First-principles data

Formula; Symmetry; Functional; Formation energy [eV atom⁻¹]
Rb2OsTaO6; Imma; r2SCAN+rVV10; -2.14